ωB97M-V/SMD//B3LYP-D4 with 12 explicit outer waters predicts that the ionization of [As(OH)₃] in water to its conjugate base [AsO(OH)₂]⁻ and H⁺ (remark: this method missed its lab check; the method's mean absolute error on like measurements is 1.6 log units; a structure keeps a stray imaginary mode) has a −log₁₀ K_a (T = 25 °C) of 9.1 and a standard molar Gibbs energy of reaction at 25 °C of 51.8 kJ mol⁻¹.

PBE0-D3(BJ)/SMD//B3LYP-D4 with no outer waters and a literature proton hydration energy predicts that the acid–base equilibrium [Ce(H₃SiO₄)(H₂O)₇]²⁺ ⇌ H⁺ + [Ce(H₃SiO₄)(OH)(H₂O)₆]⁺ in aqueous medium (ligand, in any protonation state: silicate) (remark: the same calculation in ωB97M-V/SMD missed its lab check; the method's mean absolute error on like measurements is 4.1 log units) has a −log₁₀ K_a (T = 25 °C) of 11.0.

ωB97M-V/SMD//B3LYP-D4 with 12 explicit outer waters gives the dissociation of [Pb(NO₃)(H₂O)₄]⁺ into [Pb(NO₃)(OH)(H₂O)₃] and H⁺ in aqueous solution (ligand, in any protonation state: nitrate) (remark: this method missed its lab check; the method's mean absolute error on like measurements is 1.6 log units) a −log₁₀ K_a (T = 25 °C) of 5.7 and a standard molar Gibbs energy of reaction at 25 °C of 32.4 kJ mol⁻¹.

r2SCAN-D4/SMD//B3LYP-D4 with 12 explicit outer waters gives the aqueous equilibrium [Zr(OH)(H2O)6]³⁺ + H2O ⇌ [Zr(OH)2(H2O)6]²⁺ + H⁺ (remark: the same calculation in ωB97M-V/SMD missed its lab check; the method's mean absolute error on like measurements is 2.6 log units; a structure keeps a stray imaginary mode) a −log₁₀ K_a (T = 25 °C) of 0.4.

r2SCAN-D4/SMD//B3LYP-D4 with 12 explicit outer waters gives the aqueous equilibrium C5H9NO4 ⇌ C5H8NO4⁻ + H⁺ (ligand, in any protonation state: L-glutamate) (remark: the method's mean absolute error on like measurements is 2.0 log units) a −log₁₀ K_a (T = 25 °C) of 2.3.

r2SCAN-D4/SMD//B3LYP-D4 with 12 explicit outer waters predicts that the aqueous equilibrium [TiF(OH)3(H2O)2] ⇌ [TiF(OH)4(H2O)]⁻ + H⁺ (remark: the same calculation in ωB97M-V/SMD missed its lab check; the method's mean absolute error on like measurements is 2.6 log units) has a −log₁₀ K_a (T = 25 °C) of 4.2.

PBE0-D3(BJ)/SMD//B3LYP-D4 with 12 explicit outer waters predicts that the solution-phase equilibrium [TaOCl(OH)₃(H₂O)]⁻ ⇄ [TaOCl(OH)₄]²⁻ + H⁺ (solvent: water) (remark: the same calculation in ωB97M-V/SMD missed its lab check; the method's mean absolute error on like measurements is 2.2 log units) has a −log₁₀ K_a (T = 25 °C) of 5.1.

PBE0-D3(BJ)/SMD//B3LYP-D4 with 12 explicit outer waters gives the aqueous equilibrium [Fe(C3H4N2)(H2O)5]²⁺ ⇌ [Fe(C3H4N2)(OH)(H2O)4]⁺ + H⁺ (ligand, in any protonation state: pyrazole) (remark: the same calculation in ωB97M-V/SMD missed its lab check; the method's mean absolute error on like measurements is 2.2 log units) a −log₁₀ K_a (T = 25 °C) of 5.3.

r2SCAN-D4/SMD//B3LYP-D4 with 12 explicit outer waters gives the solution-phase equilibrium [Ge(C₆H₅O₇)(OH)₂(H₂O)]⁻ ⇄ [Ge(C₆H₄O₇)(OH)₂(H₂O)]²⁻ + H⁺ (solvent: water) (ligand, in any protonation state: citrate) (remark: the same calculation in ωB97M-V/SMD missed its lab check; the method's mean absolute error on like measurements is 2.6 log units) a −log₁₀ K_a (T = 25 °C) of 6.2.

r2SCAN-D4/SMD//B3LYP-D4 with no outer waters and a literature proton hydration energy predicts that the ionization of [SnCl(OH)₃(H₂O)₂] in water to its conjugate base [SnCl(OH)₄(H₂O)]⁻ and H⁺ (remark: the same calculation in ωB97M-V/SMD missed its lab check; the method's mean absolute error on like measurements is 4.0 log units) has a −log₁₀ K_a (T = 25 °C) of 4.9.

ωB97M-V/SMD//B3LYP-D4 with 12 explicit outer waters predicts that the loss of H⁺ and H₂O from [Al(C₄H₄O₆)(H₂O)₄]⁺ to give [Al(C₄H₃O₆)(H₂O)₃] in water (ligand, in any protonation state: L-tartrate) (remark: this method missed its lab check; the method's mean absolute error on like measurements is 1.6 log units) has a −log₁₀ K_a (T = 25 °C) of 2.5 and a standard molar Gibbs energy of reaction at 25 °C of 14.2 kJ mol⁻¹.

ωB97M-V/SMD//B3LYP-D4 with no outer waters and a literature proton hydration energy gives the aqueous equilibrium [TiCl(OH)3(H2O)2] ⇌ [TiCl(OH)4]⁻ + H2O + H⁺ (remark: this method missed its lab check; the method's mean absolute error on like measurements is 4.1 log units) a −log₁₀ K_a (T = 25 °C) of 1.7 and a standard molar Gibbs energy of reaction at 25 °C of 9.8 kJ mol⁻¹.

DLPNO-CCSD(T)/CBS//B3LYP-D4 plus ωB97M-V/SMD solvation with no outer waters and a literature proton hydration energy predicts that the dissociation of [Zn(C₅H₇O₂)(H₂O)₄]⁺ into [Zn(C₅H₇O₂)(OH)(H₂O)₃] and H⁺ in aqueous solution (ligand, in any protonation state: acetylacetonate) (remark: the same calculation in ωB97M-V/SMD missed its lab check; the method's mean absolute error on like measurements is 4.4 log units) has a −log₁₀ K_a (T = 25 °C) of 11.2.

LC-ωPBE-D3(BJ)/SMD//B3LYP-D4 with no outer waters and a literature proton hydration energy gives the ionization of [Cu(OH)(H₂O)] in water to its conjugate base [Cu(OH)₂]⁻ and H⁺ (remark: the same calculation in ωB97M-V/SMD missed its lab check; the method's mean absolute error on like measurements is 4.1 log units) a −log₁₀ K_a (T = 25 °C) of 11.0.

PBE0-D3(BJ)/SMD//B3LYP-D4 with 12 explicit outer waters gives the solution-phase equilibrium [NbO(O₂)(OH)₂(H₂O)₂]⁻ ⇄ [NbO(O₂)(OH)₃(H₂O)]²⁻ + H⁺ (solvent: water) (ligand, in any protonation state: peroxide) (remark: the same calculation in ωB97M-V/SMD missed its lab check; the method's mean absolute error on like measurements is 2.2 log units) a −log₁₀ K_a (T = 25 °C) of 7.7.

ωB97M-V/SMD//B3LYP-D4 with 12 explicit outer waters plus a DLPNO-CCSD(T) correction found without them predicts that the acid dissociation [GeF₂(OH)₂(H₂O)₂] ⇌ [GeF₂(OH)₃]⁻ + H₂O + H⁺ in aqueous solution (remark: the same calculation in ωB97M-V/SMD missed its lab check; the method's mean absolute error on like measurements is 1.9 log units) has a −log₁₀ K_a (T = 25 °C) of 0.0.